Calculated properties

amorphous SiO2 with a surface OH density of 4.1 nm⁻², etch step (*O)2SiF2 + HF(g) + MeOH(g) → (*O)SiF3 + *OH + CH3OH(g) (HF breaking the Si-O back bond, with MeOH as the proton's relay; once the site has reacted with 1 HF), at the Si that starts bonded to F at 1.57, F at 1.58, O at 1.60 and O at 1.61 Å, whose 1.61 Å bond breaks, 1.45 nm² cell
functional: transition-state theory on HSE06-D3(BJ)//r²SCAN+rVV10 with a ωB97M-V cluster correction
remark: r2SCAN+rVV10 missed its lab check on barriers; a higher saddle may lie on the way; one patch of a glass that a learned potential made; one site of one small amorphous model; the products lie above the transition state; the surface is metastable, as it has a lower form
log₁₀ of the surface reaction rate constant k (s⁻¹) from the adsorbed state at 25 °C: 2.3
log₁₀ of the surface reaction rate constant k (s⁻¹) from the adsorbed state at 250 °C: 6.3
log₁₀ of the surface reaction rate constant k (s⁻¹) from the adsorbed state at 600 °C: 8.4

Si(111) with every top Si atom bearing a single H, etch step (*Si)2SiF2 + HF(g) + HF(g) → (*Si)SiF3 + *SiH + HF(g) (HF breaking the Si-Si back bond, with a second HF as the proton's relay; once the site has reacted with 1 HF), 1.15 nm² cell
functional: transition-state theory on ωB97M-V//r²SCAN+rVV10
remark: r2SCAN+rVV10 missed its lab check on barriers
log10 k (k in s⁻¹) at 25 °C, starting from the adsorbed state: -13.8
log10 k (k in s⁻¹) at 250 °C, starting from the adsorbed state: -2.6
log10 k (k in s⁻¹) at 600 °C, starting from the adsorbed state: 3.3

otherwise clean Si(001)-2×1, reaction F* + H* → HF(g) (recombinative desorption) at neighbouring atoms of two dimers in one row (Ge-F and Ge-H), 2.36 nm² cell
functional: transition-state theory on HSE06-D3(BJ)//r²SCAN+rVV10
remark: r2SCAN+rVV10 missed its lab check on barriers; a state with two lone dangling bonds may have a lower, spin-polarized form
common logarithm of the reaction rate constant over the barrier (s⁻¹) at T = 400 °C: 1.4
common logarithm of the reaction rate constant over the barrier (s⁻¹) at T = 600 °C: 4.1
common logarithm of the reaction rate constant over the barrier (s⁻¹) at T = 800 °C: 5.8
common logarithm of the reaction rate constant over the barrier (s⁻¹) at T = 1000 °C: 7.0